Compound; Case; Theory; Shortest S–Mo interatomic distance [Å]; Sulfur solute charge by Bader partitioning [e]; GB expansion along the plane normal, referenced to the clean GB [Å]
S at the Σ13 (431)[-111] symmetric tilt grain boundary in bcc Mo; interstitial, 0.99 solute atoms per nm²; r²SCAN; 2.32; -1.24; 0.11